formula  symmetry  case  functional  result
tetragonal ordered Mg0.8Cd0.2Se  No. 82  -  r2SCAN+rVV10  modulus of rigidity (G) 17 GPa; Young's modulus 45 GPa
trigonal TlPt2S3  No. 164  -  DFT-r2SCAN  lattice contribution to the thermal conductivity at 300 K, maximized over direction (Boltzmann equation, r2SCAN functional) 3.11 W/(m·K)
triclinic Ba3Ga4O9  No. 2  -  DFT-HSE06  calculated band-gap energy 4.70 eV
rhombohedral CaHfN2  No. 166  (10-14) slab  DFT-r2SCAN  surface energy 1.12 J m-2
cubic Sc3MoN4  No. 217  -  DFT-HSE06  magnetization M 0.00 μB per atom
tetragonal Mg2ZnN2  No. 139  temperature: 300, grain: 20  DFT-PBEsol  lattice thermal conductivity κl parallel to c at T = 300 K from Boltzmann transport calculations with the PBEsol functional 19.42 W/(m·K)
rhombohedral Ti5CN4  No. 166  -  DFT-r2SCAN  300 K resistivity of 8-nm-wide square nanowires from r2SCAN, corrected for spin-orbit interaction where applicable 28.2 μΩ cm; τ_Drude (300 K, r2SCAN, SOC-corrected where applicable) 6.1 fs; phonon contribution to the resistivity at 77 K from Ziman's formula with the r2SCAN functional and any spin-orbit coupling (SOC) correction 1.28 μΩ cm; Drude plasma energy at the r2SCAN level, with any correction for the spin-orbit interaction 6.48 eV; phonon-limited temperature coefficient of resistivity α (300 K) 0.450 % per K; maximum-to-minimum directional resistivity ratio from r2SCAN with any spin-orbit coupling correction 1.06
trigonal CaAg6Ge2  No. 164  (0001) slab  r2SCAN+rVV10  surface energy 1.06 J m-2
rhombohedral Ca3TmRh8  No. 160  -  anisotropic Eliashberg theory in r2SCAN  r2SCAN superconducting critical temperature from the anisotropic Eliashberg equations with any spin–orbit coupling (SOC) correction applied 7.1 K
tetragonal BeCdSn2P4  No. 82  (110) slab  DFT-r2SCAN  surface energy 0.81 J m-2
tetragonal Y4In2N  No. 139  -  DFT-r2SCAN  calculated band-gap energy 0.00 eV
monoclinic Al4TiO8  No. 12  -  BSE on r2SCAN  O K-edge XLD 1.13 Mb; BSE core-exciton binding energy of the first O K-edge peak -4.4 eV
orthorhombic Th2Au3Al4Si2  No. 65  -  DFT-r2SCAN  crystal density 9.36 g cm⁻³; formation energy with respect to competing phases -33 meV atom⁻¹; energy of cohesion 4.90 eV/atom; density of states at the Fermi level 0.22 per eV per atom
orthorhombic MnFe6Ge  No. 65  (010) slab  DFT-r2SCAN  WF 4.34 eV
orthorhombic Y3InS6  No. 58  -  DFT-HSE06  calculated smallest direct band-gap energy Eg,dir 1.85 eV; crystal density 4.49 g cm⁻³; formation energy with respect to competing phases 23 meV atom⁻¹
rhombohedral Ba2Mg(BO3)2  No. 166  -  r2SCAN+rVV10  magnetization M 0.00 μB per atom